Simulation summary

Formula & Space group & Case & Theory & Remark & Result \\
\hline
Al2Ti7O15 & C2/m & - & r2SCAN meta-GGA & - & E$_{f}$ -3.26 eV/atom \\
Hg$_{8}$Cd$_{7}$NbTe$_{8}$Se$_{8}$ & P1 & - & r2SCAN+rVV10 & - & bulk modulus 43 GPa \\
bismuth oxysulfide & Pnnm & C incorporated on the Bi sublattice & a hydrogen-like model (on r2SCAN's band mass) & a hydrogen-like estimate & donor ionisation energy (E$_{C}$ − E$_{D}$) 0.00 eV \\
Ca2TaMoO6 & P21/c & (100) surface & r2SCAN meta-GGA & - & specific surface energy 1.53 J/m2 \\
Sb$_{2}$AsTe & R-3m & - & r2SCAN+rVV10 & - & E$_{f}$ 0.05 eV/atom \\
Ca$_{3}$Pd$_{2}$(11-20) surface & R-3 & - & r2SCAN+rVV10 & - & specific surface energy 0.85 J/m2 \\
Cu$_{4}$Mo$_{5}$O$_{17}$ & P-1 & N incorporated on the O sublattice & the study of a defect (r2SCAN, against HSE06's band edges) & - & ΔE$_{f}$ of the defect at midgap under optimal growth conditions for its formation 2.58 eV \\
ScAu$_{2}$Al & Fm-3m & - & r2SCAN+rVV10 & with spin-orbit coupling & formation energy ΔE$_{cp}$ relative to the most competing phases 36 meV atom⁻¹ \\